First-principles data

According to PBE0-D3(BJ)/SMD//B3LYP-D4, the breaking of the Si-N bond by OH⁻(aq) in SiN_x modeled as the cluster Si(NHSiH3)F2-NHSiH3 (explicit solvation by 3 further H2O, 1 mol dm⁻³ etchant, by an associative mechanism) (remark: this method missed its lab check; the change with temperature is unreliable; ωB97M-V's Si-N barriers are far below those from measured etch rates) has a base-10 logarithm of the per-bond Eyring rate in s⁻¹ at 80 °C and an etchant concentration of 1 mol L⁻¹ of 4.4. At the LC-ωPBE-D3(BJ)/SMD//B3LYP-D4 level, the wet-etch step in which OH⁻(aq) breaks the Si-Si bond of SiH2(OH)-Si(SiH3)(GeH3)2 (cluster model of SiGe) (adduct-free direct pathway, 1 M etchant, 3 added explicit waters) (remark: this method missed its lab check; the change with temperature is unreliable) shows a base-10 logarithm of the per-bond Eyring rate in s⁻¹ at 80 °C and an etchant concentration of 1 mol L⁻¹ of 1.2. According to LC-ωPBE-D3(BJ)/SMD//B3LYP-D4, the wet-etch reaction in which HCl in water breaks the Si-Si bond of silicon modeled as a Si(SiH3)2(OH)-SiH3 cluster (3 additional explicit water molecules, 1 M preassociated etchant, direct pathway without adduct formation) (remark: this method missed its lab check; the change with temperature is unreliable) has a lg(k/s⁻¹) per bond from Eyring theory at 80 °C and c(preassociated etchant) = 1 mol/L of -8.0. At the DLPNO-CCSD(T)/CBS//B3LYP-D4 plus ωB97M-V/SMD solvation level, the aqueous reaction [B(OH)3-OH]⁻ + HF (B-O bond cleavage) (explicit solvation by 3 extra waters, 1 molar etchant, dissociative channel) (remark: this method missed its lab check; the change with temperature is unreliable) shows a base-10 logarithm of the per-bond Eyring rate in s⁻¹ at 80 °C and an etchant concentration of 1 mol L⁻¹ of 8.9. According to PBE0-D3(BJ)/SMD//B3LYP-D4, the reaction of the OH⁻ anion with In(OH)2(H2O)–NHIn(OH)2(H2O) (model compound for InN) that cleaves the In–N linkage in water (3 extra explicit H2O, [etchant] = 1 M, hydrolysis pathway) (remark: this method missed its lab check; the change with temperature is unreliable; the metal has fewer neighbors than in many solids, so may react far more easily than its film; the metal may hold too few waters; ωB97M-V's barriers on metals are below measured ones; forms with a further bridge, which can be much lower, were left out) has a base-10 logarithm of the per-bond Eyring rate in s⁻¹ at 80 °C and an etchant concentration of 1 mol L⁻¹ of 5.4. At the LC-ωPBE-D3(BJ)/SMD//B3LYP-D4 level, nucleophilic cleavage of the Si–Br bond in Si(SiH3)3–Br (a cluster model for Si following a halogen etch) by the F⁻ anion in aqueous media (explicit solvation by 3 further H2O, 1 mol dm⁻³ etchant, by an associative mechanism) (remark: this method missed its lab check; the change with temperature is unreliable; rough, as its top isn't a saddle) shows a base-10 logarithm of the per-bond Eyring rate in s⁻¹ at 80 °C and an etchant concentration of 1 mol L⁻¹ of 3.1. According to r²SCAN-D4/SMD//B3LYP-D4, In–P bond cleavage in In(OH)2(H2O)-PH2 (a cluster model of InP) by HF in aqueous solution (3 extra explicit H2O, [etchant] = 1 M, incoming ligand coordinates to the metal first) (remark: this method missed its lab check; the change with temperature is unreliable; the metal has fewer neighbors than in many solids, so may react far more easily than its film; the metal may hold too few waters; ωB97M-V's barriers on metals are below measured ones) has a base-10 logarithm of the per-bond Eyring rate in s⁻¹ at 80 °C and an etchant concentration of 1 mol L⁻¹ of 2.1. According to r²SCAN-D4/SMD//B3LYP-D4, the aqueous cleavage of the B-O bond of B(OH)2-OSi(OH)3 (a cluster model of borosilicate glass) by acetic acid (explicit solvation by 3 further H2O, 1 mol dm⁻³ etchant, by an associative mechanism) (remark: this method missed its lab check; the change with temperature is unreliable) has a base-10 logarithm of the per-bond Eyring rate in s⁻¹ at 80 °C and an etchant concentration of 1 mol L⁻¹ of 2.6. According to LC-ωPBE-D3(BJ)/SMD//B3LYP-D4, the breaking of the Si-O bond in a cluster model of SiO2, Si(OH)3-OSiH3, on reaction with F⁻ in the aqueous phase (explicit solvation by 4 further H2O, 1 mol dm⁻³ etchant, by an associative mechanism) (remark: this method missed its lab check; the change with temperature is unreliable) has a base-10 logarithm of the per-bond Eyring rate in s⁻¹ at 80 °C and an etchant concentration of 1 mol L⁻¹ of 1.4. According to PBE0-D3(BJ)/SMD//B3LYP-D4, the rupture of the silicon–silicon bond in a Si(SiH3)2(OH)-SiH3 cluster representing silicon by HF together with H3O⁺ in aqueous medium (3 more waters included explicitly, 1 mol dm⁻³ etchant with its components already associated, proceeds associatively) (remark: this method missed its lab check; the change with temperature is unreliable) has a lg(k/s⁻¹) per bond from Eyring theory at 80 °C and c(preassociated etchant) = 1 mol/L of -7.3. According to LC-ωPBE-D3(BJ)/SMD//B3LYP-D4, the aqueous cleavage of the Si-N bond of Si(OH)3-NHSiH3 (a cluster model of silicon nitride) by H2F3⁻ (3 further explicit waters, etchant at 1 mol/L, associative path) (remark: this method missed its lab check; the change with temperature is unreliable; ωB97M-V's Si-N barriers are far below those from measured etch rates) has a base-10 logarithm of the per-bond Eyring rate in s⁻¹ at 80 °C and an etchant concentration of 1 mol L⁻¹ of 2.5. According to r²SCAN-D4/SMD//B3LYP-D4, the aqueous cleavage of the Si-N bond of Si(NH2)3-NHSiH3 (a cluster model of silicon nitride) by H2SO4 (3 further explicit waters, etchant at 1 mol/L, its parts already together, associative path) (remark: this method missed its lab check; the change with temperature is unreliable; probably overstates the barrier, as another protonated group would leave first; ωB97M-V's Si-N barriers are far below those from measured etch rates) has a lg(k/s⁻¹) per bond from Eyring theory at 80 °C and c(preassociated etchant) = 1 mol/L of 4.6 and a lg(k/s⁻¹) per bond from Eyring theory at 160 °C and c(preassociated etchant) = 1 mol/L of 6.1. According to PBE0-D3(BJ)/SMD//B3LYP-D4, the aqueous cleavage of the Ge-O bond of Ge(OH)3-OH by H2O2 (keeping its O-O bond) (explicit solvation by 3 further H2O, 1 mol dm⁻³ etchant, by an associative mechanism) (remark: this method missed its lab check; the change with temperature is unreliable) has a base-10 logarithm of the per-bond Eyring rate in s⁻¹ at 80 °C and an etchant concentration of 1 mol L⁻¹ of 1.9. At the r²SCAN-D4/SMD//B3LYP-D4 level, H3PO4-induced Si–O bond scission of the SiF3-OB(OH)3⁻ anion, a cluster model for borosilicate glass, in water (explicit solvation by 3 further H2O, 1 mol dm⁻³ etchant, by an associative mechanism) (remark: this method missed its lab check; the change with temperature is unreliable) shows a base-10 logarithm of the per-bond Eyring rate in s⁻¹ at 80 °C and an etchant concentration of 1 mol L⁻¹ of 8.9 and a base-10 logarithm of the per-bond Eyring rate in s⁻¹ at 160 °C and an etchant concentration of 1 mol L⁻¹ of 7.7. According to LC-ωPBE-D3(BJ)/SMD//B3LYP-D4, the oxidation of the Ge-H bond in the SiGe cluster model Ge(GeH3)2(SiH3)-H by aqueous peracetic acid (oxidation in a single elementary step, 1 molar etchant, 3 more waters included explicitly) (remark: this method missed its lab check; the change with temperature is unreliable; B3LYP-D4 and ωB97M-V disagree, so the saddle may be misplaced; ωB97M-V's barriers for Ge and SiGe are far above those from measured etch rates) has a base-10 logarithm of the per-bond Eyring rate in s⁻¹ at 80 °C and an etchant concentration of 1 mol L⁻¹ of -9.1. At the PBE0-D3(BJ)/SMD//B3LYP-D4 level, water attack on cluster-modeled Sc2O3 (Sc(OH)F(H2O)-OSc(OH)2(H2O)) with Sc-O bond rupture in aqueous solution (microsolvated by 3 additional waters, hydrolysis in pure water) (remark: this method missed its lab check; the change with temperature is unreliable; the metal has fewer neighbors than in many solids, so may react far more easily than its film; the metal may hold too few waters; ωB97M-V's barriers on metals are below measured ones; forms with a further bridge, which can be much lower, were left out) shows a base-10 logarithm of the per-bond Eyring rate (s⁻¹) in neat water at 80 °C of 7.4 and a base-10 logarithm of the per-bond Eyring rate (s⁻¹) in neat water at 160 °C of 8.4. At the LC-ωPBE-D3(BJ)/SMD//B3LYP-D4 level, the aqueous cleavage of the In-O bond of [In(OH)3-OSi(OH)3]⁻ (a cluster model of a silicate of In) by F⁻ (3 extra explicit H2O, [etchant] = 1 M, incoming ligand coordinates to the metal first) (remark: this method missed its lab check; the change with temperature is unreliable; continuum solvation is poor at so high a charge; the metal has fewer neighbors than in many solids, so may react far more easily than its film; the metal may hold too few waters; ωB97M-V's barriers on metals are below measured ones; forms with a further bridge, which can be much lower, were left out) shows a base-10 logarithm of the per-bond Eyring rate in s⁻¹ at 80 °C and an etchant concentration of 1 mol L⁻¹ of 3.6. At the r²SCAN-D4/SMD//B3LYP-D4 level, the aqueous cleavage of the Ge-S bond of Ge(OH)3-SGeH3 (a cluster model of sulfur-passivated germanium) by H3PO4 (explicit solvation by 3 further H2O, 1 mol dm⁻³ etchant, by an associative mechanism) (remark: this method missed its lab check; the change with temperature is unreliable) shows a base-10 logarithm of the per-bond Eyring rate in s⁻¹ at 80 °C and an etchant concentration of 1 mol L⁻¹ of 0.6 and a base-10 logarithm of the per-bond Eyring rate in s⁻¹ at 160 °C and an etchant concentration of 1 mol L⁻¹ of 0.8. According to DLPNO-CCSD(T)/CBS//B3LYP-D4 plus ωB97M-V/SMD solvation, the splitting of the silicon–hydrogen bond of SiH2(GeH3)–H (a cluster mimicking SiGe) by solvent water (+3 explicit H2O, pure H2O, direct, no adduct) (remark: this method missed its lab check; the change with temperature is unreliable) has a base-10 logarithm of the per-bond Eyring rate (s⁻¹) in neat water at 80 °C of -10.0 and a base-10 logarithm of the per-bond Eyring rate (s⁻¹) in neat water at 160 °C of -7.3. According to DLPNO-CCSD(T)/CBS//B3LYP-D4 plus ωB97M-V/SMD solvation, the aqueous cleavage of the Si-Si bond of Si(BH3⁻)(SiH3)(OH)-SiH3 (a cluster model of silicon with boron) by HF2⁻ (adduct-free direct pathway, 1 M etchant, 3 added explicit waters) (remark: this method missed its lab check; the change with temperature is unreliable; continuum solvation is poor at so high a charge) has a base-10 logarithm of the per-bond Eyring rate in s⁻¹ at 80 °C and an etchant concentration of 1 mol L⁻¹ of -2.7. At the r²SCAN-D4/SMD//B3LYP-D4 level, Si–O bond cleavage in the silicon oxynitride cluster model Si(OSiH3)2(NH2)-OSiH3 by H3PO4 in aqueous solution (explicit solvation by 3 further H2O, 1 mol dm⁻³ etchant, by an associative mechanism) (remark: this method missed its lab check; the change with temperature is unreliable; probably overstates the barrier, as another protonated group would leave first) shows a base-10 logarithm of the per-bond Eyring rate in s⁻¹ at 80 °C and an etchant concentration of 1 mol L⁻¹ of 5.0 and a base-10 logarithm of the per-bond Eyring rate in s⁻¹ at 160 °C and an etchant concentration of 1 mol L⁻¹ of 4.9. At the PBE0-D3(BJ)/SMD//B3LYP-D4 level, the cleavage of the Si–Si bond in the Si cluster model Si(OH)3-SiH3 by aqueous HF2⁻ (explicit solvation by 2 further H2O, 1 mol dm⁻³ etchant, by an associative mechanism) (remark: this method missed its lab check; the change with temperature is unreliable) shows a base-10 logarithm of the per-bond Eyring rate in s⁻¹ at 80 °C and an etchant concentration of 1 mol L⁻¹ of 3.5. According to PBE0-D3(BJ)/SMD//B3LYP-D4, the aqueous cleavage of the In-O bond of In(OH)2(H2O)-OZn(OH)(H2O)2 (a cluster model of an oxide of In, Ga, Zn or Sn, such as IGZO or ITO) by HF (3 extra explicit H2O, [etchant] = 1 M, incoming ligand coordinates to the metal first) (remark: this method missed its lab check; the change with temperature is unreliable; the metal has fewer neighbors than in many solids, so may react far more easily than its film; the metal may hold too few waters; ωB97M-V's barriers on metals are below measured ones; forms with a further bridge, which can be much lower, were left out) has a base-10 logarithm of the per-bond Eyring rate in s⁻¹ at 80 °C and an etchant concentration of 1 mol L⁻¹ of 7.8. At the r²SCAN-D4/SMD//B3LYP-D4 level, the aqueous cleavage of the Ge-Ge bond of GeH3-GeH3 (a cluster model of germanium) by HF (adduct-free direct pathway, 1 M etchant, 3 added explicit waters) (remark: this method missed its lab check; the change with temperature is unreliable; ωB97M-V's barriers for Ge and SiGe are far above those from measured etch rates) shows a base-10 logarithm of the per-bond Eyring rate in s⁻¹ at 80 °C and an etchant concentration of 1 mol L⁻¹ of -10.4. According to r²SCAN-D4/SMD//B3LYP-D4, Ge–Si bond cleavage in GeH(SiH3)2-SiH3 (a cluster model of SiGe) by HF in aqueous solution (adduct-free direct pathway, 1 M etchant, 3 added explicit waters) (remark: this method missed its lab check; the change with temperature is unreliable; ωB97M-V's barriers for Ge and SiGe are far above those from measured etch rates) has a base-10 logarithm of the per-bond Eyring rate in s⁻¹ at 80 °C and an etchant concentration of 1 mol L⁻¹ of -15.0. According to LC-ωPBE-D3(BJ)/SMD//B3LYP-D4, the Ge–Si bond-breaking reaction of the SiGe model cluster GeH2(SiH3)-SiH3 with HF and HCl in water (3 additional explicit water molecules, 1 M preassociated etchant, direct pathway without adduct formation) (remark: this method missed its lab check; the change with temperature is unreliable; ωB97M-V's barriers for Ge and SiGe are far above those from measured etch rates) has a lg(k/s⁻¹) per bond from Eyring theory at 80 °C and c(preassociated etchant) = 1 mol/L of -14.7. At the r²SCAN-D4/SMD//B3LYP-D4 level, the rupture of the Ge–H bond in GeH(GeH3)2-H (a cluster representing germanium) on reaction with OH⁻ in aqueous medium (no further explicit waters, etchant at 1 mol/L, direct path with no adduct) (remark: this method missed its lab check; the change with temperature is unreliable; rough, as its top isn't a saddle; with so few waters the separated reactants lie too high, so the etchant seems too reactive; ωB97M-V's barriers for Ge and SiGe are far above those from measured etch rates) shows a base-10 logarithm of the per-bond Eyring rate in s⁻¹ at 80 °C and an etchant concentration of 1 mol L⁻¹ of 0.7. At the r²SCAN-D4/SMD//B3LYP-D4 level, the aqueous cleavage of the Hf-O bond of Hf(OH)3-OZr(OH)3 (a cluster model of doped or mixed HfO2) by HF with H3O⁺ (3 further explicit waters, etchant at 1 mol/L, its parts already together, a path on which the metal first binds the new group) (remark: this method missed its lab check; the change with temperature is unreliable; another path, with a much lower barrier, may be taken instead; the metal has fewer neighbors than in many solids, so may react far more easily than its film; the metal may hold too few waters; ωB97M-V's barriers on metals are below measured ones; forms with a further bridge, which can be much lower, were left out) shows a lg(k/s⁻¹) per bond from Eyring theory at 80 °C and c(preassociated etchant) = 1 mol/L of 3.3. At the ωB97M-V/C-PCM//B3LYP-D4 level, the aqueous cleavage of the Si-N bond of SiH3-NHSiH3 (a cluster model of hydrogen-rich nitride or polysilazane) by OH⁻ (3 further explicit waters, etchant at 1 mol/L, associative path) (remark: this method missed its lab check; the change with temperature is unreliable; ωB97M-V's Si-N barriers are far below those from measured etch rates) shows a base-10 logarithm of the per-bond Eyring rate in s⁻¹ at 80 °C and an etchant concentration of 1 mol L⁻¹ of 5.2. At the r²SCAN-D4/SMD//B3LYP-D4 level, the aqueous oxidation of the Si-Ge bond of SiH(GeH3)F-GeH3 (a cluster model of SiGe) by peracetic acid (3 further explicit waters, etchant at 1 mol/L, multistep oxidation) (remark: this method missed its lab check; the change with temperature is unreliable; ωB97M-V's barriers for Ge and SiGe are far above those from measured etch rates) shows a base-10 logarithm of the per-bond Eyring rate in s⁻¹ at 80 °C and an etchant concentration of 1 mol L⁻¹ of 6.7. According to LC-ωPBE-D3(BJ)/SMD//B3LYP-D4, the aqueous cleavage of the Si-O bond of Si(CH3)-O at a corner of the cage Si4O6, whose other corners bear H (a cluster model of a low-k organosilicate) by F⁻ (explicit solvation by 3 further H2O, 1 mol dm⁻³ etchant, by an associative mechanism) (remark: this method missed its lab check; the change with temperature is unreliable) has a base-10 logarithm of the per-bond Eyring rate in s⁻¹ at 80 °C and an etchant concentration of 1 mol L⁻¹ of 4.1. At the r²SCAN-D4/SMD//B3LYP-D4 level, the aqueous cleavage of the Ge-Ge bond of Ge(OH)2-Ge on an edge of a ten-atom cage cut from germanium and capped with H, as on a (100) face (a cluster model of germanium) by HF (explicit solvation by 3 further H2O, 1 mol dm⁻³ etchant, by an associative mechanism) (remark: this method missed its lab check; the change with temperature is unreliable; ωB97M-V's barriers for Ge and SiGe are far above those from measured etch rates) shows a base-10 logarithm of the per-bond Eyring rate in s⁻¹ at 80 °C and an etchant concentration of 1 mol L⁻¹ of -5.3.